Computed values

crystal & space group & case & theory & ground-state Bader charge of O [e] & defect-induced change in the Bader charge on oxygen [e] \\
\hline
wurtzite zinc(II) oxide & P6_3mc & silver–magnesium defect pair (Ag_Zn–Mg_Zn), charge -1, atom: O with 1 Mg at 1.91 Å, 2 Zn at 1.91 Å and 1 Ag at 2.28 Å, 1.9 Å from the defect & DFT-r2SCAN & -1.33 & -0.06 \\